Crystal & Symmetry & Theory & Remark & Electron effective mass [m_0] \\
\hline
Ga$_{2}$RbKF$_{6}$ & No. 1 & vdW-DF2 & doubtful & 1.08 \\
Li$_{2}$SiSeS$_{2}$ & No. 9 & r2SCAN+D3(BJ) & doubtful & 0.46 \\
Zn5S4Se & I-4 & LDA & - & 0.15 \\
GaAl$_{3}$Ca$_{6}$As$_{8}$ & No. 1 & r²SCAN & - & 0.53 \\
AuCs$_{2}$Br & No. 225 & PBEsol & - & 0.37 \\
HgCaSrF$_{6}$ & No. 44 & r2SCAN+D3(BJ)-ATM & - & 0.71 \\
KSrHgAs & F-43m & HLE16 & - & 0.28 \\
SnZnLi$_{2}$S$_{3}$Se & No. 1 & r²SCAN & - & 0.37 \\
Rb2NbSeCl5 & I4mm & LDA & doubtful & 1.80 \\
KLiSn2Br6 & R3 & r²SCAN & - & 0.74 \\
Al$_{2}$In$_{2}$P$_{3}$Sb & No. 8 & PBEsol & - & 0.12 \\
Mg$_{2}$Ca$_{2}$AsS$_{2}$Cl & No. 44 & vdW-DF3-opt1 & doubtful & 0.25 \\
TiScNO$_{2}$ & No. 24 & r2SCAN+D3(BJ) & - & 0.72 \\
Cd$_{2}$K$_{2}$Cs$_{2}$Te$_{3}$Se & No. 5 & optB88-vdW & - & 0.13 \\
InBiO$_{2}$S & No. 99 & r2SCAN+D3(BJ) & - & 0.35 \\
Na$_{2}$K$_{2}$SeTe & No. 99 & PBEsol & - & 0.23 \\